[r2SCAN+rVV10//rev-vdW-DF2] cleavage of fluorine from surface-bound RuF₂, with RuF and F both staying adsorbed, on RuAl(100) terminated by aluminum (remark: the same calculation in rev-vdW-DF2 missed its lab check; the barrier may be too low, as DFT didn't follow the whole path; an earlier saddle may be higher): activation barrier from the adsorbed reactant = 0.26 eV
[rev-vdW-DF2] the reaction MoNF5* → MoF5* + N* on Mo/N-terminated β-Mo2N(001) (remark: this method missed its lab check): activation barrier from the adsorbed reactant = 0.61 eV